Compound  Symmetry  System  Method  Remark  Result
low-density amorphous structure of InGaZnO4 at 5.24 grams per cubic centimetre  -  O atom (neighbours Ga at 1.85 Å (which has 4 O), In at 2.07 Å (5 O), Zn at 2.07 Å (5 O)), defect-free, melt-quenched sample 2, broadened by 1 eV, energy scale aligned to the experimental peak of ZnO  r2SCAN with half a core hole  such values missed their lab check; a learned potential made the glass  onset of the O K-edge absorption (where the cross-section reaches 0.25 Mb) 531.76 eV; centroid of the O K-edge absorption (over 528 to 548 eV) 538.77 eV; peak energy of the O K-edge absorption (the only peak) 535.0 eV
4H-SiC  P63mc  B on C's site next to B on Si's site, in its lowest form at each charge  r2SCAN  not checked against measurements  transition level above valence band (0/-1) 1.03 eV; pressure coefficient of the transition level's height above the valence band (0/-1) -7 meV/GPa; pressure coefficient of the transition level's depth below the conduction band (0/-1) 9 meV/GPa
alpha-Al2O3  R-3c, #167  V_Al-F_O complex, spin-1/2 center with charge -1 and roughly C1 symmetry  r2SCAN on HSE06 geometries  -  net spin on all the Al atoms -0.01 electrons; net spin on all the F atoms 0.00 electrons; net spin on all the O atoms 1.01 electrons
gas-phase reaction SiFClBr⁻ → SiFCl⁻ + Br  -  -  ωB97M-V//ωB97X-D3(BJ)  not checked against measurements  dissociation energy at 0 K 4.17 eV
alpha-cristobalite SiO2 (101) surface, single silanol coverage 4.9 /nm²  -  reaction O-AlMe(OiPr)* + NH3 → O-Al(NH2)(OiPr)* + CH4 (co-reactant's ligand exchange; following O-H* + AlMe2(OiPr) → O-AlMe(OiPr)* + CH4; the grafted Al is bonded to one O and one OH of the surface), 1.63 nm² slab cell  rev-vdW-DF2//r2SCAN+rVV10  not checked against measurements  adsorption energy before reaction (negative if bound) -0.80 eV; reaction energy (from the separated reactants to the separated products) -0.67 eV; reaction energy (from the separated reactants to the separated products, at the best site found) -0.87 eV; reaction energy (from the separated reactants to the adsorbed products, before desorption) -0.81 eV; desorption energy of the gaseous product 0.14 eV
CN* on Al/Ir-terminated IrAl(110)  -  simulation cell of 1.02 nm² in the surface plane  optB88-vdW//rev-vdW-DF2  not checked against measurements  mean formation energy per adsorbate (7.8 per nm², against CH4(g), NH3(g) and H2(g)) 2.27 eV; mean formation energy per adsorbate (11.7 per nm², against CH4(g), NH3(g) and H2(g)) 2.89 eV
non-crystalline In–Ga–Zn oxide with [In]:[Ga]:[Zn] = 2:1:2  -  O atom (neighbours Ga at 1.82 Å (which has 4 O), Zn at 1.99 Å (4 O), In at 2.06 Å (5 O)), defect-free, melt-quenched sample 1, broadened by 1 eV, energy scale aligned to the experimental peak of ZnO  r2SCAN with half a core hole  such values missed their lab check; a learned potential made the glass  onset of the O K-edge absorption (where the cross-section reaches 0.25 Mb) 531.87 eV; centroid of the O K-edge absorption (over 528 to 548 eV) 538.60 eV; peak energy of the O K-edge absorption (1st of 3 peaks) 535.2 eV; peak energy of the O K-edge absorption (2nd of 3 peaks) 537.7 eV; peak energy of the O K-edge absorption (3rd of 3 peaks) 541.0 eV
H2* → 2 H* on C2H5-precovered Ru(0001) (3.9 C2H5/nm²)  -  simulation cell of 1.02 nm² in the surface plane  rev-vdW-DF2  this method missed its lab check on clean surfaces' barriers; an adsorbed state may be short-lived  activation barrier from the adsorbed reactant 0.22 eV
ZrBr4 on clean Cu(111)  -  1.14 intact molecules per nm²  rev-vdW-DF2  -  shortest bond from adsorbate Zr to surface Cu 2.45 Å
adsorbed Co(CO)2(NO) on Al/Co-terminated CoAl(110)  -  -  rev-vdW-DF2  -  shortest bond from adsorbate Co to surface Co 2.43 Å; shortest bond from adsorbate Co to surface Al 2.44 Å; shortest bond from adsorbate C to surface Co 1.82 Å; Co-C bond length within the adsorbate 1.98 Å; C-O bond length within the adsorbate 1.18 Å; Co-N bond length within the adsorbate 1.63 Å
monoclinic HfO2  P21/c  Fe on Hf's site, in its lowest form at each charge  r2SCAN  the supercell may bias an open shell's anisotropy; not checked against measurements  slope of the formation energy with tensile biaxial strain in the (001) plane (charge -2, Fermi level at the valence band top) -69 meV/%; slope of the formation energy with tensile strain under uniaxial stress along [100] (charge -2, Fermi level at the valence band top) -97 meV/%
amorphous In-Ga-Zn oxide (In:Ga:Zn = 1:1:2)  -  O atom (of a hydroxyl; neighbours Ga at 2.07 Å (which has 5 O), In at 2.21 Å (6 O), In at 2.46 Å (5 O); H at 0.986 Å; 0.99 Å from the defect) at interstitial H (charge -1; as a hydroxyl; nearest metals Ga at 2.5 Å, In at 2.7 Å, Ga at 2.8 Å, In at 3.0 Å and Zn at 3.1 Å)  LAK ΔSCF on r2SCAN geometries  a learned potential made the glass; the structure isn't a minimum in HSE06; metals trap two of the electrons, and in HSE06 such forms are almost never as stable as charge +1; includes a lasting rearrangement of the glass; without the cell's charged background, about 0.2 eV higher per unit of positive charge  core-level O 1s binding-energy shift (relative to its element's mean in the defect-free film) 1.43 eV
p(2×2) asymmetric-dimer reconstruction of clean Si(100)  -  I atom (bonded to Hf, and to Si of the surface; one of 2 alike) of intact adsorbed HfI4, coverage 0.85 × 10¹⁴ cm⁻²  r2SCAN ΔSCF on r2SCAN+rVV10 geometries  its lab check passed, but had no case like this  core-level I 3d5/2 binding energy (from the vacuum level of the adsorbate-free surface, calibrated to one measured line) 625.31 eV
pair of neutral Xe and W atoms in vacuum  -  lowest-energy electronic solution found, vs. two non-interacting atoms  scalar-relativistic PBE0  not checked against measurements  interaction energy (0.9 Å apart) 498.3 eV; interaction energy (1 Å apart) 321.3 eV; interaction energy (1.1 Å apart) 211.1 eV
antipolar orthorhombic ZrO2 (Pbca) with 3.12 cat.% Al, 3.12 cat.% Ga and charge-compensating oxygen vacancies (1.56% of O sites)  -  no applied stress, one SQS realization with cell contents Zr30AlGaO63  PBEsol  not checked against measurements  shortest edge of the pseudocubic cell 5.010 Å; middle edge of the pseudocubic cell 5.067 Å; longest edge of the pseudocubic cell 5.224 Å
CHCHCCHCHCHC(a) → CCHCHCHC(a) + C2H2(a) on the rhodium (111) surface  -  -  harmonic transition-state theory on optB88-vdW//rev-vdW-DF2  the same calculation in rev-vdW-DF2 missed its lab check on barriers  log10 of the forward rate constant in s⁻¹ (200 °C) 2.6; log10 of the forward rate constant in s⁻¹ (300 °C) 4.6; log10 of the forward rate constant in s⁻¹ (400 °C) 6.0; log10 of the backward rate constant in s⁻¹ (300 °C, per site at unit coverages) 2.9